Computed values

| Formula | Space group | Theory | Result |
|---|---|---|---|
| Sr2Sb | P4/nmm | r2SCAN+rVV10 | m*_DOS (electrons) 1.0 m_0; CB effective density of states at 300 K 2.7e+19 cm^-3; energy difference from the first conduction band to the next with the same spin 0.00 eV; m_h 0.80 m_0; hole DOS mass m_dh 2.1 m_0; N_v at 300 K 7.4e+19 cm^-3 |
| KNa3MoO5 | C2/m | DFT (r2SCAN) | m*_DOS (electrons) 9.8 m_0; CB effective density of states at 300 K 7.7e+20 cm^-3; energy offset of the second conduction band from the first 0.01 eV; m_h 8.0 m_0; hole DOS mass m_dh 9.6 m_0; N_v at 300 K 7.5e+20 cm^-3 |
| Ba3AlS4Cl | Pnma | r2SCAN+rVV10 | m*_DOS (electrons) 0.85 m_0; CB effective density of states at 300 K 2e+19 cm^-3; energy offset of the second conduction band from the first 0.14 eV; m_h 1.6 m_0; hole DOS mass m_dh 3.4 m_0; N_v at 300 K 1.6e+20 cm^-3 |
| C15H12Cl2N2 | P-1 | r2SCAN+rVV10 | m*_DOS (electrons) 3.6 m_0; CB effective density of states at 300 K 1.7e+20 cm^-3; energy offset of the second conduction band from the first 0.21 eV; m_h 7.0 m_0; hole DOS mass m_dh 6.3 m_0; N_v at 300 K 3.9e+20 cm^-3 |